## Ca3NiAl3Si2 (space group P-62m)
HSEsol+SOC results
remark: doubtful
density of states within about 0.2 eV of the Fermi level: 0.355 states/eV per atom